## α-cristobalite SiO2(101) with 4.9 single silanols per nm², band of the rock of CH3 bonded to Si (mixed with the antisymmetric Si-C stretch of CH3 bonded to Si; motion of the slab's own bonds; the 3rd highest in wavenumber of 3 such; 2 modes per cell) at the reacting site before the step O-SiMe3* + SiH2(NEt2)2 → O-SiH2(NEt2)* + SiMe3(NEt2) (earlier: SiMe3(NMe2) binds at O-H and loses NMe2 as HNMe2), 1.6 nm² cell
r2SCAN+rVV10 results
remark: such values missed their lab check in r2SCAN+rVV10; less sure, as it couples to atoms that were held
position of the band's lowest-lying mode in the harmonic approximation: 665 cm^-1
harmonic wavenumber of the highest mode in the band: 694 cm^-1